Computed values

Within PBEsol, tetragonal W₂GeSi₃ [I4₁md, #109] (under uniaxial strain of -1% in the [001] direction) (remark: doubtful) is found to have a N(E) within ~0.4 eV of EF of 0.142 states/eV per atom.